First-principles data

* Al5Nb12SiC6 (No. 189): MACE-MPA-0 (machine-learned potential) polycrystalline transverse sound velocity 3.755 km/s, elastic-constant Debye temperature TD 508.9 K
* NiV2Ta3 (No. 65): PET-OMat-S (machine-learned potential) polycrystalline transverse sound velocity 1.881 km/s, elastic-constant Debye temperature TD 254.6 K
* Al4PtNi7 (No. 6): PET-OMat-S (machine-learned potential) polycrystalline transverse sound velocity 2.795 km/s, elastic-constant Debye temperature TD 408.1 K
* Co8Si (No. 139): PBEsol polycrystalline transverse sound velocity 3.532 km/s, elastic-constant Debye temperature TD 538.9 K
* CdZnMgS2Se (No. 9): PET-MAD-S 1.6 (machine-learned potential) polycrystalline transverse sound velocity 2.274 km/s, elastic-constant Debye temperature TD 265.8 K
* Al10PtNiTi2 (No. 139): PET-OMat-S (machine-learned potential) polycrystalline transverse sound velocity 3.463 km/s, elastic-constant Debye temperature TD 455.5 K
* Lu5Sc3C6 (P1): HSE06 polycrystalline transverse sound velocity 2.502 km/s, elastic-constant Debye temperature TD 336.7 K
* Au3ZnPt4 (No. 42): r²SCAN polycrystalline transverse sound velocity 1.431 km/s, elastic-constant Debye temperature TD 192.0 K